First-principles data

Task: estimate the PET-OMAD-S (machine-learned potential) result for orthorhombic SnSi2C3 (space group Cmc21, orthorhombic) (remark: without LO-TO splitting).
Answer: ω_max(Γ) 807 1/cm

Q: What does GGA-PBEsol give for trigonal TaW2CN2 (space group P3m1, trigonal)?
A: The crystal density is 15.68 g/cc, the mean nearest-neighbour distance is 2.177 angstrom, the length of lattice vector a is 2.901 angstrom, the cell parameter along the c axis is 8.556 angstrom and the average of the 6 shortest interatomic distances from the Ta site is 2.245 angstrom.